r²SCAN-D4//ωB97X-D3(BJ) run on complex of WOF₃ with SiH₃F produced in the gas-phase abstraction reaction between WOF₄ and SiH₃, doublet state (remark: not checked against measurements; strong spin-orbit coupling is left out) finished: enthalpy at 298 K relative to the separated reactants = -99.2 kJ/mol
PW6B95-D3(BJ)//ωB97X-D3(BJ) run on reactant complex of the gas-phase protolysis Co(tmeda)Cl2 + (CH3)3CNH2 → Co((CH3)3CNH)(tmeda)Cl + HCl, quartet; tmeda: tetramethylethylenediamine (remark: not checked against measurements) finished: enthalpy at 298 K relative to the separated reactants = -56.1 kJ/mol
ωB97M-V//ωB97X-D3(BJ) run on product complex of the gas-phase protolysis Al(CH3CH(CH3)O)(CH3)2 + CH3SH → Al(CH3S)(CH3)2 + CH3CH(CH3)OH, singlet spin state (remark: not checked against measurements) finished: enthalpy at 298 K relative to the separated reactants = -57.2 kJ/mol
r²SCAN-D4//ωB97X-D3(BJ) run on reactant complex for gas-phase oxidative addition of SiHCl₃ to RhCl(PF₃) to give RhH(SiCl₃)Cl(PF₃), triplet state (remark: not checked against measurements) finished: enthalpy at 298 K relative to the separated reactants = -51.0 kJ/mol
r²SCAN-D4//ωB97X-D3(BJ) run on intermediate in the gas-phase ligand-exchange reaction WO(CH₃)Cl₃ + Al(CH₃)₃ → WO(CH₃)₂Cl₂ + Al(CH₃)₂Cl, singlet spin state, old bonds retained alongside the new (remark: not checked against measurements) finished: enthalpy at 298 K relative to the separated reactants = -27.5 kJ/mol
PW6B95-D3(BJ)//ωB97X-D3(BJ) run on WOClF₃···TiCl₃F product complex formed by gas-phase ligand exchange between WOF₄ and TiCl₄, singlet spin state (remark: not checked against measurements) finished: enthalpy at 298 K relative to the separated reactants = -40.2 kJ/mol
r²SCAN-D4//ωB97X-D3(BJ) run on reactant complex of the gas-phase abstraction Rh(MeCp)(chd) + F → Rh(cyclo[C(CH2)CHCHCHCH])(chd) + HF, doublet; chd: 1,3-cyclohexadiene (remark: not checked against measurements) finished: enthalpy at 298 K relative to the separated reactants = -231.2 kJ/mol
PBE0-D3(BJ)//ωB97X-D3(BJ) run on pre-reactive complex for the protonolysis reaction ReF₆ + N₂H₄ → Re(NH₂NH)F₅ + HF in the gas phase, doublet state (remark: not checked against measurements; spin-contaminated; strong spin-orbit coupling is left out) finished: enthalpy at 298 K relative to the separated reactants = -72.2 kJ/mol
r²SCAN-D4//ωB97X-D3(BJ) run on intermediate of the gas-phase ligand exchange PtH(CH3)(cod) + SiH4 → PtH2(cod) + SiH3CH3, singlet, whose only reacting bonds are the old Pt-C and the new Pt-H; cod: 1,5-cyclooctadiene (remark: not checked against measurements) finished: enthalpy at 298 K relative to the separated reactants = -16.9 kJ/mol
PBE0-D3(BJ)//ωB97X-D3(BJ) run on pre-reactive complex for the protonolysis reaction TiF₄ + CH₃SH → Ti(CH₃S)F₃ + HF in the gas phase, singlet spin state (remark: not checked against measurements) finished: enthalpy at 298 K relative to the separated reactants = -36.4 kJ/mol
PW6B95-D3(BJ)//ωB97X-D3(BJ) run on the reactant complex of the gas-phase oxidative addition Rh(EtCp)(CO) + SiH2Cl2 → RhH(SiHCl2)(EtCp)(CO), singlet (remark: not checked against measurements) finished: enthalpy at 298 K relative to the separated reactants = -83.4 kJ/mol
PBE0-D3(BJ)//ωB97X-D3(BJ) run on TaH₃(CH₃O)₂···AlH₂(CH₃O) product complex formed by gas-phase ligand exchange between TaH₂(CH₃O)₃ and AlH₃, singlet spin state (remark: not checked against measurements) finished: enthalpy at 298 K relative to the separated reactants = -166.2 kJ/mol